Computed values

| crystal | symmetry | method | formation energy [eV per atom] |
|---|---|---|---|
| Ge2TeS2Se | Cm | r²SCAN+D3(BJ) | -0.26 |